Calculations on Al13Cu2Ni12Ge2(0001) (P-3m1) (spin-paired calculation) with r2SCAN yield a surface formation energy of 0.57 J m⁻².
Calculations on Cd2PtLa (Cmcm) with r²SCAN+rVV10 yield a magnetic moment per atom of 0.00 μ_B/atom.
With r2SCAN, we obtain for interstitial H in T2-MgAl2C2 (P-3m1) an Eb of one added H atom of -2.10 eV, a lattice volume expansion due to a single hydrogen interstitial of 4.2 Å3 and a change in total magnetization of the cell upon insertion of one H atom of 0.00 μB.
With r2SCAN, we obtain for Ir5Y (P6/mmm) a density of 16.92 g/cm^3, an energy above the convex hull of competing phases of 133 meV atom⁻¹, a crystal binding energy relative to isolated atoms of 6.90 eV per atom and an electronic density of states at the Fermi level N(EF) of 1.15 per eV per atom.
With r2SCAN, we obtain for interstitial hydrogen (H_i) in molybdenum monoboride (Pnma) an Eb of one added H atom of -1.26 eV, a lattice volume expansion due to a single hydrogen interstitial of 2.6 Å3 and a change in total magnetization of the cell upon insertion of one H atom of 0.00 μB.
Calculations on beryllium silicon nitride (P4_12_12) with a calculation of effective masses (r²SCAN on HSE06's structure, without spin-orbit coupling) yield an absolute CBM offset between spin channels of 0.00 eV, a splitting between the lowest and next conduction bands at the conduction band minimum of 0.58 eV, a minimum VB1–VB2 splitting over states near the VBM of 0.38 eV, a smallest principal effective mass of holes of 1.26 m0, a mh* along the heaviest direction of 2.24 m0 and a splitting between the spin-up and spin-down valence band maxima of 0.00 eV.
Calculations on CuB2C8N8 (C2/m) with r²SCAN+rVV10 (remark: the magnetic order is undecided) yield a largest atom-resolved magnetic moment of 0.75 μB, a magnetisation μ0M of 0.04 T and a magnetic energy difference ΔE = E_other − EFM (lowest-energy other order) of 0.0 meV per magnetic atom.
With r²SCAN+U, we obtain for vanadyl molybdate (P4/n) a magnetic moment per atom of 0.00 μ_B/atom.
Calculations on GdKOF2 (Pnma) with r2SCAN yield a density of 4.84 g/cm^3, an energy above the convex hull of competing phases of 169 meV atom⁻¹ and a crystal binding energy relative to isolated atoms of 5.36 eV per atom.
Calculations on Mg3Ge3V2O12 (I2_12_12_1) (ion: Cu, by: interstitial, directions: 1) with r²SCAN+U (on a learned potential's structures, which DFT didn't relax again where its forces were small, with any size correction from that potential's own relaxations) (remark: here with no correction for the supercell's size) yield a lowest energy barrier for long-range migration of interstitial Cu of 3.77 eV.
With r²SCAN+rVV10, we obtain for Si9C9F (P3m1) a V/N of 10.5 Å³/atom.
Calculations on Ti3AlNdPb2SrO12 (C2/c) with HSE06 (remark: 4f levels left out) yield a computed smallest valence-to-conduction band separation at the same k-point of 2.78 eV and a bandgap calculated with spin–orbit coupling (SOC) of 2.76 eV.